Computed values

When Ga4CN2O (I-42m) is calculated with DFT (r2SCAN), the atomic volume is 11.8 Å^3/atom.

When YScAl4 (F-43m) is calculated with DFT (LDA), the ΔHf is -0.56 eV/atom.

When MnO2 (Pnnm) (at 4.5 GPa) is calculated with DFT (r2SCAN), the cell parameter a is 4.295 angstrom, the length of lattice vector b is 4.435 angstrom, the cell length c is 2.847 angstrom, the ρ_calc is 5.325 g/cm3, the mean NN distance is 1.869 angstrom and the mean distance d_avg of the 6 nearest atoms from the Mn site is 1.874 angstrom. When MnO2 (pyrolusite, P42/mnm) at ambient pressure is measured, the density is 5.026 g/cm³ (specific gravity).

When InPt2Si2 (C2/m) is calculated with PET-OMAD-S (machine-learned potential), the ΔHf is -0.51 eV/atom.

When PtAl (P4/nmm) is calculated with optB86b-vdW, the density of states within about 0.2 eV of the Fermi energy is 0.268 states/eV per atom, the mean Fermi speed is 10.16 10⁵ m/s, the free-carrier plasma energy averaged over all directions is 7.366 eV, the Drude plasma frequency for light polarized in the basal plane is 7.428 eV, the Drude ħω_p (c-axis component) is 7.239 eV and the direction-averaged ρλ is 9.818 10⁻¹⁶ Ω m².

We ran DFT (r2SCAN) on Pb4CdSTe4 (R-3m) and found that its electron effective mass is 0.19 m0.

When Mo2Ru (P-3m1) is calculated with HSE12, the density of states within about 0.2 eV of the Fermi energy is 0.717 states/eV per atom.

We ran r2SCAN+SOC on KAg2SbSe4 (I-42m) ((100) biaxial strain, ε∥ = +1%, ε⊥ = 0) and found that its calculated band-gap energy is 0.29 eV.

We ran hybrid DFT (HSE06) on ordered YSc0.5In0.5N2 (Cmmm) (ε_biax = -1.2% in the (001) plane) and found that its calculated minimum direct band gap is 1.873 eV.

We ran DFT (r2SCAN) on ordered GeS0.25Se0.25Te0.5 (R3m) (pressurized to 4.5 GPa) and found that its atomic volume is 22.5 Å^3/atom.

When CsGeO6I (P312) is calculated with HSE06+BSE, the binding energy of the lowest zero-momentum exciton is 1.795 eV and the n_BSE(589 nm) is 1.812.

When Ba2HfPdO6 (Fm-3m) is calculated with DFT (PBEsol), the calculated minimum direct band gap is 1.199 eV.